Calculated properties

An O atom (neighbours Ga at 1.85 Å (which has 4 O), Ga at 1.85 Å (3 O), In at 2.14 Å (6 O); 2.84 Å from the defect) at an O vacancy holding one H (charge 0; as H on metal; the missing O was bonded to 1 In, 1 Ga and 2 Zn; nearest metals Ga at 2.0 Å, Zn at 2.2 Å, In at 2.3 Å, Zn at 2.4 Å and In at 3.5 Å) in non-crystalline InGaZnO4 was studied in LAK on r2SCAN geometries (remark: not checked against measurements; a learned potential made the glass; it may ionize in a larger cell; this form is never the stable one in HSE06), where its ¹⁷O a_iso equals -58.4 MHz, its smallest-magnitude principal value of the ¹⁷O hyperfine tensor equals -50.2 MHz, its ¹⁷O hyperfine coupling A_yy (intermediate-magnitude principal value) equals -50.5 MHz and its oxygen-17 principal hyperfine parameter A of largest magnitude equals -74.6 MHz.